Computed values

[r2SCAN] MgPd₃Sb [P2/m, no. 10]: ε″ (interband, 0.5 eV) = 48, ε″ (interband, 0.75 eV) = 36, ε″ (interband, 1 eV) = 37, ε″ (interband, 1.25 eV) = 33, ε″ (interband, 1.5 eV) = 26, ε″ (interband, 2 eV) = 17
[r2SCAN] Tl (thallium) [P6₃/mmc, no. 194]: ε″ (interband, 0.5 eV) = 32, ε″ (interband, 0.75 eV) = 32, ε″ (interband, 1 eV) = 34, ε″ (interband, 1.25 eV) = 33, ε″ (interband, 1.5 eV) = 36, ε″ (interband, 2 eV) = 20
[r2SCAN] Sc₆Ir₅In [Immm, no. 71]: ε″ (interband, 3 eV) = 7.9, ε″ (interband, 5 eV) = 15
[r2SCAN] YScPt₂ [P2₁/m, no. 11]: ε″ (interband, 0.5 eV) = 47, ε″ (interband, 0.75 eV) = 39, ε″ (interband, 1 eV) = 30, ε″ (interband, 1.25 eV) = 24, ε″ (interband, 1.5 eV) = 24, ε″ (interband, 2 eV) = 17
[r2SCAN+rVV10] CuInPoSe [I212121]: ε″ (interband, 0.5 eV) = 4.2, ε″ (interband, 0.75 eV) = 4.0, ε″ (interband, 1 eV) = 4.4, ε″ (interband, 1.25 eV) = 7.2, ε″ (interband, 1.5 eV) = 12, ε″ (interband, 2 eV) = 8.3
[r2SCAN] La₂Mg₄PdCu [Amm2, no. 38]: ε″ (interband, 0.5 eV) = 65, ε″ (interband, 0.75 eV) = 48, ε″ (interband, 1 eV) = 33, ε″ (interband, 1.25 eV) = 29, ε″ (interband, 1.5 eV) = 31, ε″ (interband, 2 eV) = 21
[r2SCAN] Ca₃LaIr₈ [P3m1, no. 156]: ε″ (interband, 0.5 eV) = 41, ε″ (interband, 0.75 eV) = 44, ε″ (interband, 1 eV) = 47, ε″ (interband, 1.25 eV) = 51, ε″ (interband, 1.5 eV) = 38, ε″ (interband, 2 eV) = 28
[r2SCAN] CaIrPdGe2 [I-4m2]: ε″ (interband, 3 eV) = 9.0, ε″ (interband, 5 eV) = 6.2
[r2SCAN] Cu₁₁P₃ [Amm2, no. 38]: ε″ (interband, 0.5 eV) = 57, ε″ (interband, 0.75 eV) = 53, ε″ (interband, 1 eV) = 42, ε″ (interband, 1.25 eV) = 34, ε″ (interband, 1.5 eV) = 28, ε″ (interband, 2 eV) = 20
[r2SCAN] Ba₂NiIrIn₄ [Amm2, no. 38]: ε″ (interband, 3 eV) = 11, ε″ (interband, 5 eV) = 5.5
[r2SCAN] CuAlAsO [P4/nmm, no. 129]: ε″ (interband, 3 eV) = 13, ε″ (interband, 5 eV) = 7.5
[r2SCAN] Rb₃NaPb₂F₉ [P3̄m1, no. 164]: ε″ (interband, 3 eV) = 0.08, ε″ (interband, 5 eV) = 0.54